Calculated properties

formula, case, theory, remark, ΔHr at 298 K [eV]
reaction MoI4(g) + 8 SiH3Cl(g) → MoSi2(s) + 4 SiCl2(g) + 2 SiI2(g) + 12 H2(g), -, CCSD(T) with measured sublimation enthalpies and rev-vdW-DF2's formation energy of the solid, -, 4.26
reaction IrF6(g) + Zn(C2H5)2(g) → Ir(s) + Zn(g) + 2 C2H2(g) + 6 HF(g), -, CCSD(T) with measured sublimation enthalpies, -, -2.04
"deposition of WSi2(s) from WBr5(g) and 9/4 Si2H6(g), releasing 5/2 SiBr2(g) and 27/4 H2(g)", -, CCSD(T) with measured sublimation enthalpies and rev-vdW-DF2's formation energy of the solid, -, -1.72
reaction Ru(C6H6)(chd)(g) + Al(CH3)3(g) → RuAl(s) + 37/18 C6H6(g) + 8/3 CH4(g), "chd: 1,3-cyclohexadiene", CCSD(T) with measured sublimation enthalpies and rev-vdW-DF2's formation energy of the solid, -, -3.52
the reaction Ni(dmap)2(g) + 2 Al(C2H5)3(g) → Ni(s) + 2 Al(C2H5)2(dmap)(g) + 2 C2H4(g) + H2(g), dmap: 1-dimethylamino-2-propoxide, ωB97M-V with measured sublimation enthalpies, this method missed its lab check, -2.88
reaction Cu(hfac)(cod)(g) + 1/2 CH3CH2OH(g) → Cu(s) + Hhfac(g) + cod(g) + 1/2 CH3CHO(g), "Hhfac: hexafluoroacetylacetone (enol), cod: 1,5-cyclooctadiene, hfac: hexafluoroacetylacetonate", ωB97M-V with measured sublimation enthalpies, this method missed its lab check, 0.42
reaction Pt(MeCp)(CH3)3(g) + 26 H2O2(g) → Pt(s) + 9 CO2(g) + 34 H2O(g), -, ωB97M-V with measured sublimation enthalpies, this method missed its lab check, -86.43
reaction W(CO)6(g) + 2 (CH3)2NNH2(g) → W(s) + 3 CH3NCH2(g) + 3 CO2(g) + HCN(g), -, CCSD(T) with measured sublimation enthalpies, -, -0.28
reaction 2 Ni(PF3)4(g) + 3/2 [AlCl3]2(g) + 9/2 H2(g) → Ni2Al3(s) + 8 PF3(g) + 9 HCl(g), -, CCSD(T) with measured sublimation enthalpies and rev-vdW-DF2's formation energy of the solid, -, 11.99
reaction Ru(tmm)(CO)3(g) + 6 AlH3(N(CH3)3)(g) → RuAl6(s) + 6 N(CH3)3(g) + 4/3 CH3CHCH2(g) + 3 CO(g) + 8 H2(g), tmm: trimethylenemethane, CCSD(T) with measured sublimation enthalpies and rev-vdW-DF2's formation energy of the solid, -, -0.65
reaction Ti(CH3)2Cp2(g) + 1/3 Si3H8(g) → TiSi(s) + 16/7 CpH(g) + 4/3 H2(g) + 4/7 CH4(g), -, CCSD(T) with measured sublimation enthalpies and rev-vdW-DF2's formation energy of the solid, -, 0.41
the reaction Ru(EtCp)(dmpd)(g) + 38/3 O3(g) → Ru(s) + 14 CO2(g) + 10 H2O(g), "dmpd: 2,4-dimethylpentadienyl", ωB97M-V with measured sublimation enthalpies, this method missed its lab check, -105.92